Calculated properties

Formula & Space group & Functional & Bulk modulus B [GPa] \\
\hline
rhombohedral Ta2Fe3Ga & #166 & r2SCAN & 188 \\
orthorhombic ordered MoFeGe0.5Si0.5 & #26 & r2SCAN & 197 \\
triclinic CuHgF7 & #2 & r2SCAN & 20 \\
LiTcO4 & P-1 & r2SCAN & 28 \\
NASICON-type Li3Fe2(PO4)3 & - & r²SCAN+U & 100 \\
hexagonal Pd5Te & #182 & PBEsol & 179 \\
Th2Mn3Ni7 & P-62m & r2SCAN & 135 \\
NbCr2AlC2 & P63/mmc & r2SCAN & 178 \\
orthorhombic HfMnP & #62 & r2SCAN & 177 \\
MgHfCu4 & F-43m & r2SCAN & 133 \\
trigonal TiVAs2 & #164 & r2SCAN & 107 \\
Nb3Al2C & P4132 & r2SCAN & 199 \\
monoclinic MoOBr2 & #15 & r²SCAN+U+rVV10 & 46 \\
orthorhombic Mn5Ge & #65 & r2SCAN & 72 \\
trigonal MnFeZr2O5N & #157 & r²SCAN+U & 184 \\
rhombohedral Mn4Cu3Sn & #166 & r2SCAN & 100 \\